formula  space group  case  theory  remark  calculated direct band gap [eV]
ordered CdSe0.5Te0.5  P3m1  -1.5% (11-20) biaxial strain, out-of-plane dimension fixed  DFT (LDA)  doubtful: the gap is so narrow that the bands may be crossed or inverted  0.112